La2GaCu3O6 in C2/m was studied in r2SCANh (remark: doubtful: it includes the strain energy of another functional's geometry), where its energy of mixing from LaCuO2 and GaCuO2 in the R-3m structure equals 100.2 meV/atom.